Computed values

We ran GGA-PBEsol on Li₄NbO₄ in I4/m and found that its N(E) within ~0.2 eV of EF is 0.031 states/eV per atom.